DFT results

La-Pd-Au compound LaPdAu₂ in R3m; SevenNet-l3i5 (machine-learned potential); energy of formation -0.70 eV per atom